Simulation summary

We ran r2SCAN on CuMnZr2 in Immm, #71 (+1.5% (001) biaxial strain) and found that its atomic volume is 17 Å3/atom. We ran PBEsol on BiLa4Mg4As3O2 in Amm2, #38 and found that its Debye temperature Θ_D from the average sound velocity is 332.4 K. We ran PBEsol on Ni3Pd2Fe2 in C2/m, #12 (+1.6% biaxial strain parallel to (001), zero out-of-plane strain) and found that its net spin moment is 1.2 μB per atom. When TiZrSe3Te in Cm, #8 (under 1.5 GPa) is calculated with rev-vdW-DF2, the mean density of states in a window of roughly ±0.2 eV centred on E_F is 0.267 states/eV per atom.